compound & system & method & remark & result \\
\hline
baddeleyite-type hafnium oxide & substitutional Ba impurity at the Hf site complexed with interstitial H (Ba_Hf–Hᵢ), in its lowest form at each charge & HSE06 & it may have changed its form; not checked against measurements & formation energy at -2% (001) biaxial strain relative to the unstrained crystal, charge state -1, Fermi level at the valence band maximum 839 meV \\
GaN:B (P63mc, [B] = 2.7×10²¹ cm⁻³, 6.25% of Ga sites) & periodic array of neutral dopants, at the undoped r2SCAN lattice, no spin-orbit coupling & TASK on r2SCAN geometries & not checked against measurements & conduction band velocity renormalization v/v_undoped at the nominal Fermi level for one electron per dopant (corrected for Brillouin-zone folding) 0.90; spectral weight of the unfolded conduction band at the level corresponding to one electron per dopant 80 %; proportion of conduction-band wavefunction weight on B sites at EF assuming one electron per dopant 4.2 %; conduction-band character from the original atom on the dopant site before substitution, at the one-electron-per-dopant Fermi level 2.3 % \\